First-principles data

According to r2SCAN+U, Sr4CrMoO8 (space group C2/m) has a nearest neighbours (Mo–O) of 1.88 Å, a nearest neighbours (Cr–O) of 1.95 Å and a nearest neighbours (Sr–O) of 2.44 Å. At the r2SCAN level, AgAsTeO6 (space group P-31c) shows a nearest neighbours (As–O) of 1.85 Å, a nearest neighbours (Te–O) of 1.94 Å and a nearest neighbours (Ag–O) of 2.48 Å. According to r2SCAN, CdBeS2 (space group I-42d) has a nearest neighbours (Be–S) of 2.13 Å and a nearest neighbours (Cd–S) of 2.54 Å. At the r2SCAN level, Pd16S7 (space group I-43m) shows a nearest neighbours (Pd–S) of 2.27 Å. At the r2SCAN+rVV10 level, Sr3SnTe4 (space group P4/mmm) shows a nearest neighbours (Sn–Te) of 3.24 Å and a nearest neighbours (Sr–Te) of 3.28 Å. According to r2SCAN+rVV10, AgCuCdGeSe4 (space group I-4) has a nearest neighbours (Cu–Se) of 2.39 Å, a nearest neighbours (Ge–Se) of 2.39 Å, a nearest neighbours (Ag–Se) of 2.61 Å and a nearest neighbours (Cd–Se) of 2.67 Å. At the r2SCAN level, PTeO5 (space group Pnma) shows a nearest neighbours (P–O) of 1.53 Å and a nearest neighbours (Te–O) of 1.95 Å. According to r2SCAN+U+rVV10, NiPNO5 (space group Pmn2_1) has a nearest neighbours (N–O) of 1.11 Å, a nearest neighbours (P–O) of 1.52 Å and a nearest neighbours (Ni–O) of 1.93 Å. At the r2SCAN level, wurtzite beryllium monosulfide shows a nearest neighbours (Be–S) of 2.11 Å. According to r2SCAN+rVV10, CaCl2·2H2O (space group Pbcn) has a nearest neighbours (O–H) of 0.97 Å, a nearest neighbours (H–Cl) of 2.21 Å and a nearest neighbours (Ca–O) of 2.30 Å. At the r2SCAN+rVV10 level, ordered CuIn0.5Ga0.5Te2 (space group I-42m) shows a nearest neighbours (Cu–Te) of 2.56 Å, a nearest neighbours (Ga–Te) of 2.64 Å and a nearest neighbours (In–Te) of 2.81 Å. According to r2SCAN+rVV10, Pb2Se5 (space group P1) has a nearest neighbours (Se–Se) of 2.38 Å and a nearest neighbours (Pb–Se) of 2.96 Å. According to r2SCAN, Ba4Cu2Sc2O9 (space group Fmmm) has a nearest neighbours (Cu–O) of 1.80 Å, a nearest neighbours (Sc–O) of 2.06 Å and a nearest neighbours (Ba–O) of 2.69 Å. At the r2SCAN level, AgZn2AlO4 (space group I-42m) shows a nearest neighbours (Al–O) of 1.77 Å, a nearest neighbours (Zn–O) of 1.99 Å and a nearest neighbours (Ag–O) of 2.31 Å. According to r2SCAN+rVV10, CeTeCl (space group P4/nmm) has a nearest neighbours (Ce–Cl) of 2.99 Å and a nearest neighbours (Ce–Te) of 3.27 Å. According to r2SCAN, melilite-type Sr2ZnGe2OS6 has a nearest neighbours (Ge–O) of 1.84 Å, a nearest neighbours (Ge–S) of 2.15 Å, a nearest neighbours (Zn–S) of 2.32 Å and a nearest neighbours (Sr–O) of 2.84 Å. According to r2SCAN, NaZn(SO4)F (space group C2/c) has a nearest neighbours (S–O) of 1.48 Å, a nearest neighbours (Zn–F) of 1.92 Å and a nearest neighbours (Na–F) of 2.16 Å. At the r2SCAN level, Sr2HfO4 (space group P42/ncm) shows a nearest neighbours (Hf–O) of 2.06 Å and a nearest neighbours (Sr–O) of 2.41 Å. At the r2SCAN level, Ag3NSeO3 (space group R3c) shows a nearest neighbours (Se–O) of 1.68 Å, a nearest neighbours (N–Se) of 1.73 Å and a nearest neighbours (Ag–N) of 2.15 Å. At the r2SCAN+rVV10 level, orthorhombic silicon diarsenide (space group Pbam) shows a nearest neighbours (Si–As) of 2.36 Å. At the r2SCAN+rVV10 level, Ba(PF6)2 (barium hexafluorophosphate) (space group P-4m2) shows a nearest neighbours (P–F) of 1.56 Å and a nearest neighbours (Ba–F) of 2.77 Å. According to r2SCAN, CaYCuSe2S (space group Cmcm) has a nearest neighbours (Cu–S) of 2.37 Å, a nearest neighbours (Cu–Se) of 2.44 Å, a nearest neighbours (Y–S) of 2.78 Å and a nearest neighbours (Ca–S) of 2.89 Å. According to r2SCAN, Na5OsO6 (space group C2/m) has a nearest neighbours (Os–O) of 1.85 Å and a nearest neighbours (Na–O) of 2.27 Å. According to r2SCAN, U2RhC2 (space group I4/mmm) has a nearest neighbours (Rh–C) of 2.14 Å and a nearest neighbours (U–C) of 2.31 Å.